Calculated properties

When a Si atom (in a molecule with no bond to the surface; bonded to 3 O and C) of intact adsorbed Si(nPr)(OMe)3 on amorphous SiO2 bearing 4.1 silicon-bound CH3 groups per square nanometer (areal coverage of 0.69 per square nanometer) is calculated with r2SCAN on r2SCAN+rVV10 geometries (remark: one small patch, and a learned potential made the glass), the ground-state q_Bader(Si) is 3.09 e, the Bader charge of Si with the core hole (hole charge included) is 2.92 e and the ΔN_Bader of the adsorbate (core-hole state minus ground state, overestimates charge transfer) is 0.04.